Simulation summary

Q: What does r²SCAN give for Ti₂Co₃Al (space group R3̄m) (remark: without LO-TO splitting)?
A: The highest phonon wavenumber at q = 0 (without LO–TO splitting) is 524 cm^-1.

Q: What does GGA-PBEsol give for Gd2PdAl4Si2 (space group I4/mmm)?
A: The ρ is 5.790 g/cc, the mean nearest-neighbour (NN) spacing is 2.646 angstrom, the lattice parameter a is 4.161 angstrom, the unit cell dimension c is 19.38 angstrom and the average distance from the Pd site to its 8 nearest neighbors is 2.507 angstrom.

Q: What does r²SCAN give for Y3In4Al2 (space group C2/m)?
A: The average volume per atom is 23.7 Å³/atom.

Q: What does CHGNet 0.3.0 (machine-learned potential) give for HfNi₂Al₅ (space group I4/mmm) (-3% biaxial strain parallel to (001))?
A: The average volume per atom is 14.4 Å³/atom.

Task: estimate the mBEEF result for TiSn₃SSe₇ (space group P3m1) (+1.5% biaxial strain parallel to (0001)).
Answer: theoretical smallest direct gap 0.642 eV

Q: What does HSE give for ordered Cd₀.₂₅Mg₀.₇₅S₀.₅Te₀.₅ (space group R3m)?
A: The theoretical energy band gap is 1.58 eV.

Q: What does GGA-PBEsol give for MnGe₃S₄ (space group Pmmm) (remark: not the ground state)?
A: The formation enthalpy is -0.30 eV atom⁻¹.

Q: What does DFT-LDA give for CdC₂N₂S₂ (space group C2/c)?
A: The hole effective mass mh* harmonically averaged over directions is 1.436 mₑ.

Task: estimate the GGA-PBEsol result for NiV₂Ge₂ (space group C2/m) (remark: doubtful: the average over energy may be far from the value at the Fermi level itself, and can even change the other way).
Answer: density of states N(E) averaged over approximately EF ± 0.2 eV 0.751 states/eV per atom

Q: What does r²SCAN give for Cu2ZnGeTe4 (space group C2)?
A: The energy difference ΔE with respect to the I4̄2m ordered configuration is -2.963 meV/atom.

Q: What does PET-OMat-S (machine-learned potential) give for Sr₂ErPt₄Si₃ (space group P4̄m2)?
A: The formation enthalpy is -0.94 eV atom⁻¹.

Q: What does r²SCAN give for antiperovskite Fe₃CuN?
A: The ρ is 7.491 g/cc, the mean nearest-neighbour (NN) spacing is 2.051 angstrom, the lattice parameter a is 3.787 angstrom and the average distance from the Fe site to its 2 nearest neighbors is 1.894 angstrom.
As measured, Fe3CuN (antiperovskite, Pm-3m) has a = 3.774 Å (polycrystalline 80 nm film on Si(001), XRD).